* Cu2NiSiS4 [Fmm2]: DFT (r2SCAN) number of electrons in occupied 3d states per Cu atom 9.7, occupied Cu 3d band centre relative to EF -2.20 eV, number of electrons in occupied 3d states per Ni atom 8.5, occupied Ni 3d band centre relative to EF -2.88 eV, number of electrons in occupied 3p states per Si atom 2.2, number of electrons in occupied 3p states per S atom 4.8
* K₂GdF₆ [P6̄2m]: DFT (r2SCAN) number of electrons in occupied 3p states per K atom 6.0, mean energy of the filled potassium 3p states measured from the valence band edge -9.20 eV, number of electrons in occupied 5d states per Gd atom 0.9, mean energy of the filled gadolinium 5d states measured from the valence band edge -2.09 eV, number of electrons in occupied 4f states per Gd atom 7.0, mean energy of the filled gadolinium 4f states measured from the valence band edge -0.53 eV
* Ba₂HgS₃ [Pnma]: r2SCAN+rVV10 number of electrons in occupied 5p states per Ba atom 6.0, mean energy of the filled barium 5p states measured from the valence band edge -11.96 eV, number of electrons in occupied 5d states per Hg atom 9.9, mean energy of the filled mercury 5d states measured from the valence band edge -6.32 eV, number of electrons in occupied 3p states per S atom 5.3, mean energy of the filled sulfur 3p states measured from the valence band edge -1.42 eV
* Rb₅PtO₂Se [P4/mmm]: r2SCAN+rVV10 number of electrons in occupied 4p states per Se atom 5.3, mean energy of the filled selenium 4p states measured from the valence band edge -1.92 eV
* CuPtGaO₄ [Imma]: r2SCAN+U number of electrons in occupied 3d states per Cu atom 9.8, mean energy of the filled copper 3d states measured from the valence band edge -0.87 eV, number of electrons in occupied 5d states per Pt atom 7.7, mean energy of the filled platinum 5d states measured from the valence band edge -4.37 eV, number of electrons in occupied 4s states per Ga atom 0.5, mean energy of the filled gallium 4s states measured from the valence band edge -6.91 eV
* Ca₂Mg₂Cu₃ [C2/m]: DFT (r2SCAN) number of electrons in occupied 3d states per Cu atom 9.9, occupied Cu 3d band centre relative to EF -3.11 eV
* Cs8Au3HBr4 [R-3m]: r2SCAN+rVV10 number of electrons in occupied 4p states per Br atom 5.8, mean energy of the filled bromine 4p states measured from the valence band edge -2.18 eV
* TiMnIrZn [F-43m]: DFT (r2SCAN) number of electrons in occupied 3d states per Ti atom 3.1, occupied Ti 3d band centre relative to EF -2.53 eV, number of electrons in occupied 3d states per Mn atom 5.6, occupied Mn 3d band centre relative to EF -3.57 eV, number of electrons in occupied 5d states per Ir atom 8.2, occupied Ir 5d band centre relative to EF -3.37 eV
* BaLa₂Mg₃ [P4/mmm]: DFT (r2SCAN) number of electrons in occupied 5p states per Ba atom 6.0, occupied Ba 5p band centre relative to EF -14.21 eV, number of electrons in occupied 5d states per La atom 2.8, occupied La 5d band centre relative to EF -1.09 eV, number of electrons in occupied 4f states per La atom 0.1, occupied La 4f band centre relative to EF -0.58 eV
* MgCuIn₃ [P2₁/c]: DFT (r2SCAN) number of electrons in occupied 3d states per Cu atom 9.8, occupied Cu 3d band centre relative to EF -3.42 eV, number of electrons in occupied 5s states per In atom 1.3, occupied In 5s band centre relative to EF -5.16 eV, number of electrons in occupied 5p states per In atom 2.2, occupied In 5p band centre relative to EF -3.43 eV
* C₉H₉BN₆O₃ [P6₃/m]: r2SCAN+rVV10 number of electrons in occupied 2p states per C atom 2.6, mean energy of the filled carbon 2p states measured from the valence band edge -5.47 eV, number of electrons in occupied 1s states per H atom 0.6, mean energy of the filled hydrogen 1s states measured from the valence band edge -6.94 eV, number of electrons in occupied 2p states per B atom 1.1, mean energy of the filled boron 2p states measured from the valence band edge -5.48 eV
* Ni₅Rh₂Zn [Fmmm]: DFT (r2SCAN) number of electrons in occupied 3d states per Ni atom 8.8, occupied Ni 3d band centre relative to EF -2.13 eV, number of electrons in occupied 4d states per Rh atom 8.4, occupied Rh 4d band centre relative to EF -3.10 eV, number of electrons in occupied 3d states per Zn atom 10, occupied Zn 3d band centre relative to EF -7.35 eV
* CaYFe2O6 [Pmn21]: r2SCAN+U number of electrons in occupied 4d states per Y atom 1.2, mean energy of the filled yttrium 4d states measured from the valence band edge -3.26 eV, number of electrons in occupied 3d states per Fe atom 5.6, mean energy of the filled iron 3d states measured from the valence band edge -5.78 eV, number of electrons in occupied 2p states per O atom 5.1, mean energy of the filled oxygen 2p states measured from the valence band edge -2.73 eV
* KFeTiSe3 [P21/m]: DFT (r2SCAN) number of electrons in occupied 4p states per Se atom 4.8, occupied Se 4p band centre relative to EF -3.50 eV
* La6Ge2SiTe3 [C2/m]: r2SCAN+rVV10 number of electrons in occupied 5d states per La atom 2.0, number of electrons in occupied 4f states per La atom 0.1, occupied La 4f band centre relative to EF -1.17 eV, number of electrons in occupied 4s states per Ge atom 1.4, occupied Ge 4s band centre relative to EF -7.05 eV, number of electrons in occupied 4p states per Ge atom 3.2
* KGdZnSe₃ [Cmcm]: r2SCAN+rVV10 number of electrons in occupied 3p states per K atom 6.0, mean energy of the filled potassium 3p states measured from the valence band edge -13.23 eV, number of electrons in occupied 5d states per Gd atom 1.9, number of electrons in occupied 4f states per Gd atom 7.1, mean energy of the filled gadolinium 4f states measured from the valence band edge -4.35 eV, number of electrons in occupied 3d states per Zn atom 10
* (NH₄)₂Be₂NiF₈·6H₂O [P2₁/c]: r2SCAN+U+rVV10 number of electrons in occupied 2p states per N atom 4.2, mean energy of the filled nitrogen 2p states measured from the valence band edge -6.98 eV, number of electrons in occupied 1s states per H atom 0.4, mean energy of the filled hydrogen 1s states measured from the valence band edge -7.16 eV, number of electrons in occupied 3d states per Ni atom 8.2, mean energy of the filled nickel 3d states measured from the valence band edge -1.63 eV
* TlI3 [Pnma]: r2SCAN+rVV10 number of electrons in occupied 6s states per Tl atom 2.0, mean energy of the filled thallium 6s states measured from the valence band edge -4.12 eV, number of electrons in occupied 6p states per Tl atom 0.9, number of electrons in occupied 5p states per I atom 5.1, mean energy of the filled iodine 5p states measured from the valence band edge -1.68 eV
* Sr₄N₂HI [R3̄m]: DFT (r2SCAN) number of electrons in occupied 2p states per N atom 4.8, mean energy of the filled nitrogen 2p states measured from the valence band edge -0.30 eV, number of electrons in occupied 1s states per H atom 1.6, mean energy of the filled hydrogen 1s states measured from the valence band edge -2.97 eV, number of electrons in occupied 5p states per I atom 5.7, mean energy of the filled iodine 5p states measured from the valence band edge -3.19 eV
* Fe₅Pt₆Ga [Immm]: DFT (r2SCAN) number of electrons in occupied 4p states per Ga atom 2.5, occupied Ga 4p band centre relative to EF -4.77 eV
* Y₃Mg₃IrPtCu [P6̄]: DFT (r2SCAN) number of electrons in occupied 3d states per Cu atom 9.8, occupied Cu 3d band centre relative to EF -3.27 eV
* MgPd₆Sb₂ [C2/m]: DFT (r2SCAN) number of electrons in occupied 4d states per Pd atom 9.4, occupied Pd 4d band centre relative to EF -3.09 eV, number of electrons in occupied 5s states per Sb atom 1.6, occupied Sb 5s band centre relative to EF -10.39 eV, number of electrons in occupied 5p states per Sb atom 3.4, occupied Sb 5p band centre relative to EF -4.52 eV
* C8H15F6N2P [P21/m]: r2SCAN+rVV10 number of electrons in occupied 2p states per C atom 3.0, mean energy of the filled carbon 2p states measured from the valence band edge -4.14 eV, number of electrons in occupied 1s states per H atom 0.7, mean energy of the filled hydrogen 1s states measured from the valence band edge -5.00 eV, number of electrons in occupied 3p states per P atom 0.8, mean energy of the filled phosphorus 3p states measured from the valence band edge -7.26 eV
* La5RhZn4 [P4/mmm]: DFT (r2SCAN) number of electrons in occupied 3d states per Zn atom 9.9, occupied Zn 3d band centre relative to EF -7.18 eV